Computed values

monoclinic Cd2 O7 Sb2 in P2₁, monoclinic was studied in DFT-HSE06, where its theoretical smallest direct gap equals 1.39 eV and its theoretical fundamental gap including spin–orbit effects equals 1.40 eV. Within r2SCANh, CaCl2 in Fm-3m is found to have a theoretical smallest direct gap of 6.15 eV, a ρ_calc of 2.45 g/cc and a decomposition energy (negative if stable) of 44 meV/atom. As measured, CaCl2 (Pnnm) has a band gap of 10.5 eV (single crystal, XPS and quantum yield). As measured, CaCl2 (hydrophilite, Pnnm) has a density of 2.15 g/cm³. 3C-SiC in F4̄3m, cubic was studied in r2SCAN+rVV10, where its theoretical smallest direct gap equals 5.02 eV. When SiC (F-43m) is measured, the smallest direct gap is 6.0 eV (3C, 298 K). Within DFT-HSE06, rhombohedral Ba1 O2 Pd1 in R3̄, rhombohedral is found to have a theoretical smallest direct gap of 3.15 eV. YScAl2O6 in Pmn21 was studied in DFT-HSE06, where its theoretical smallest direct gap equals 6.81 eV. BiSb2S5 in C2/m was studied in r2SCAN+rVV10, where its theoretical smallest direct gap equals 0.99 eV. orthorhombic Cu1 F8 Ta1 in Cmcm, orthorhombic was studied in r2SCAN+rVV10, where its theoretical smallest direct gap equals 1.95 eV. Ga7Al4As11 in P3m1 was studied in DFT-HSE06, where its theoretical smallest direct gap equals 1.61 eV. PbTiO3 in P2/c was studied in r2SCANh, where its theoretical smallest direct gap equals 3.94 eV, its ρ_calc equals 5.94 g/cc and its decomposition energy (negative if stable) equals 50 meV/atom. In the lab, PbTiO3 (P4mm) shows a density of 7.9 g/cm³ (single crystal). Within r2SCAN+U, monoclinic Cu5 Nd4 O11 in C2/m, monoclinic (remark: 4f levels left out) is found to have a theoretical smallest direct gap of 1.24 eV. triclinic Cu2 O4 Ti1 in P1̄, triclinic was studied in r2SCAN+U+rVV10, where its theoretical smallest direct gap equals 1.15 eV. W3O5 in Pnma was studied in DFT-HSE06, where its theoretical smallest direct gap equals 0.53 eV and its ρ_calc equals 10.25 g/cc.